Calculated properties

* ordered InSb₀.₇₅As₀.₂₅ [#215]: r2SCAN+rVV10 In-5s N(E_F) per eV per In atom 0.00, In-5p N(E_F) per eV per In atom 0.00, Sb-5s N(E_F) per eV per Sb atom 0.00, Sb-5p N(E_F) per eV per Sb atom 0.003, As-4s N(E_F) per eV per As atom 0.00, As-4p N(E_F) per eV per As atom 0.002
* Y2RhZn [P21/m]: r2SCAN elastic constant C11 104 GPa, elastic constant C12 73.7 GPa, elastic constant C13 55.0 GPa, elastic constant C22 106 GPa, elastic constant C23 74.7 GPa, elastic constant C33 97.6 GPa
* Ba₃BiN [#221]: r2SCAN+rVV10 ratio of bulk to shear moduli (K/G) 1.38, speed of longitudinal sound waves 3.59 km s⁻¹, shear wave velocity 2.17 km s⁻¹, v_m 2.40 km s⁻¹, Debye temperature 222 K, κ_min 0.43 W/(m·K)
* KHgSbTe₃ [#36]: r2SCAN+rVV10 closest Hg–Te contact distance 2.79 Å, closest Sb–Te contact distance 2.92 Å, closest K–Te contact distance 3.56 Å
* CaTi2O5 [Cmcm]: r2SCAN shifted to the HSE06 gap refractive index for 589 nm light polarised parallel to the a-axis 2.17, index of refraction for b-polarized light (589 nm) 2.17, n_c(589 nm) 2.11
* Rb₃Sc₂NpS₆ [#12]: r2SCAN+rVV10 shifted to the HSE06 gap calculated absorption onset energy minus bandgap 0.05 eV, photon energy hν at the 10 per micron onset of direct absorption 2.25 eV, direct-transition absorption coefficient α(589 nm) 6.2 per μm, theoretical maximum power conversion efficiency of a 0.5 μm thick solar cell from direct absorption 25.3 %
* HfTiFe2 [Fm-3m]: r2SCAN L* (CIELAB colour) 80, CIE 1976 a* coordinate 2, b* -1, C*_ab 2
* V₂IrSi [#71]: r2SCAN closest Ir–Si contact distance 2.51 Å, smallest vanadium–vanadium separation d_min 2.51 Å
* KLi2Br3 [Immm]: r2SCAN+rVV10 energy spacing of the two uppermost valence bands 0.18 eV
* cubic CsPbCl₃ [#221]: r2SCAN+rVV10 bulk elastic modulus 27 GPa [experiment: bulk modulus = 20.5 GPa (cubic perovskite, single crystal, 323 K, adiabatic, Hill average from single-crystal elastic constants, ultrasonic pulse)]
* AgInS₂ [#166]: r2SCAN ΔE_f -0.5 eV per atom
* Tl3YU2Te6 [C2/m]: r2SCAN+rVV10 ΔE_f -1.0 eV per atom
* TiVMoGa [#216]: r2SCAN elastic constant C11 215 GPa, elastic constant C12 135 GPa, elastic constant C44 93.7 GPa
* Fr2CoMnS4 [Fddd]: r2SCAN mean local plus induced spin moment per Co atom 3.34 μ_B, mean local plus induced spin moment per Mn atom 3.34 μ_B
* Li4IrTcO6 [C2]: r2SCAN mean atoms-in-molecules (AIM) charge on Li 0.90 e, mean atoms-in-molecules (AIM) charge on Ir 1.51 e, mean atoms-in-molecules (AIM) charge on Tc 2.08 e, mean atoms-in-molecules (AIM) charge on O -1.20 e
* NiPt [#139]: r2SCAN mean atoms-in-molecules (AIM) charge on Ni 0.33 e, mean atoms-in-molecules (AIM) charge on Pt -0.33 e
* NaCaAlSi₂O₇ [#4]: r2SCAN effective mass of electrons 0.48 m_0
* Sc₄Sb₂N [#139]: r2SCAN mean atoms-in-molecules (AIM) charge on Sc 1.49 e, mean atoms-in-molecules (AIM) charge on Sb -1.98 e, mean atoms-in-molecules (AIM) charge on N -2.00 e
* CrRuO4 [Cmmm]: r2SCAN+U 3d orbital population per Cr atom (occupied states) 4.0, occupied Cr 3d band center relative to the Fermi level -2.93 eV, 4d orbital population per Ru atom (occupied states) 5.7, occupied Ru 4d band center relative to the Fermi level -4.10 eV, 2p orbital population per O atom (occupied states) 4.8, occupied O 2p band center relative to the Fermi level -4.15 eV
* YMg₂P₂ [#164]: r2SCAN ΔE_f -1.1 eV per atom
* CsNbSeS₂ [#2]: r2SCAN+rVV10 average volume per atom 30 Å3/atom
* BaZrBr6 [C2/m]: r2SCAN+rVV10 5p orbital population per Ba atom (occupied states) 6.0, mean energy of the filled barium 5p states measured from the valence band edge -11.91 eV, 4d orbital population per Zr atom (occupied states) 2.5, 4p orbital population per Br atom (occupied states) 5.5, mean energy of the filled bromine 4p states measured from the valence band edge -1.56 eV
* La₂Ir₃PtP₄ [#115]: r2SCAN closest Ir–P contact distance 2.37 Å, closest Pt–P contact distance 2.52 Å, closest La–P contact distance 3.15 Å
* CsIn2AcI6 [R3]: r2SCAN+rVV10 closest Ac–I contact distance 3.25 Å, closest In–I contact distance 3.38 Å, closest Cs–I contact distance 3.75 Å